Computed values

DFT-r2SCAN predicts that Li₇BiS₂ [C2/m] has an optical dielectric constant calculated with r2SCAN of 5.40.

DFT-r2SCAN gives K₂ZnZrSe₃S [Cm] an optical dielectric constant calculated with r2SCAN of 6.14.

DFT-r2SCAN predicts that TiGe₂O₆ [P4₂/mnm] has an optical dielectric constant calculated with r2SCAN of 4.98.

DFT-r2SCAN predicts that TiSn₄Ge₃O₁₂ [R3̄] has an optical dielectric constant calculated with r2SCAN of 4.41.

DFT-r2SCAN predicts that Na₂HfGeO₅ [P2₁2₁2₁] has an optical dielectric constant calculated with r2SCAN of 3.24.

DFT-r2SCAN gives CuHgZnAlTe₄ [I4̄] an optical dielectric constant calculated with r2SCAN of 9.53.

DFT-r2SCAN predicts that Cs₂WO(O₂)F₄ [Cmc2₁] has an optical dielectric constant calculated with r2SCAN of 2.37.

DFT-r2SCAN gives AgCd₂AlS₄ [I4̄2m] an optical dielectric constant calculated with r2SCAN of 5.34.

DFT-r2SCAN predicts that Ba₃Ge₄Te [I4/mcm] has an optical dielectric constant calculated with r2SCAN of 9.88.

DFT-r2SCAN gives (N2O)(PF5)7 [P3m1] an optical dielectric constant calculated with r2SCAN of 1.79.

DFT-r2SCAN predicts that KYZnTe3 [Cmcm] has an optical dielectric constant calculated with r2SCAN of 6.37.

DFT-r2SCAN gives AlAsSe₃ [C2/m] an optical dielectric constant calculated with r2SCAN of 5.83.

DFT-r2SCAN gives ordered Hg₀.₄₅Zn₀.₅₅Se₀.₈S₀.₂ [I4̄] an optical dielectric constant calculated with r2SCAN of 8.21.

DFT-r2SCAN predicts that KNaAgSeCl [Cmc2₁] has an optical dielectric constant calculated with r2SCAN of 5.00.

DFT-r2SCAN predicts that Ca₄MgTe₅ [R3̄m] has an optical dielectric constant calculated with r2SCAN of 6.20.

DFT-r2SCAN gives In₂AlAs₃ [Cmc2₁] an optical dielectric constant calculated with r2SCAN of 10.17.

DFT-r2SCAN gives K₅Mo₄AsO₁₆ [P1̄] an optical dielectric constant calculated with r2SCAN of 3.07.

DFT-r2SCAN gives α′-digallium trisulfide [Cc] an optical dielectric constant calculated with r2SCAN of 5.45. Measurements on Ga2S3 (γ, F-43m) find an electronic permittivity of 5.8 (298 K, infrared reflectivity).

DFT-r2SCAN predicts that Zn₂₅Be₂S₂₆ [Imm2] has an optical dielectric constant calculated with r2SCAN of 5.59.

DFT-r2SCAN gives SiPSe [P2₁/c] an optical dielectric constant calculated with r2SCAN of 6.95.

DFT-r2SCAN predicts that MgBe₄Se₂S₃ [Imm2] has an optical dielectric constant calculated with r2SCAN of 4.95.

DFT-r2SCAN gives K4LiMg2GaAs4 [I-42m] an optical dielectric constant calculated with r2SCAN of 6.18.

DFT-r2SCAN predicts that CuAlSi₂N₄ [Pc] has an optical dielectric constant calculated with r2SCAN of 5.01.

DFT-r2SCAN predicts that BaGa₂Te₄ [I422] has an optical dielectric constant calculated with r2SCAN of 7.72.